First-principles data

HSE06 with r2SCAN's spin-orbit shift gives the SnSb2Te4/HfS2 vdW heterojunction (remark: unreliable, as it has next to no gap) a calculated band gap Eg of the bottom layer of 2.01 eV and a calculated band gap Eg of the top layer of 0.585 eV.
HSE06 with r2SCAN's spin-orbit shift gives the MoSTe/Mo0.75W0.25S2 vdW heterojunction a calculated band gap Eg of the bottom layer of 2.06 eV and a calculated band gap Eg of the top layer of 1.49 eV.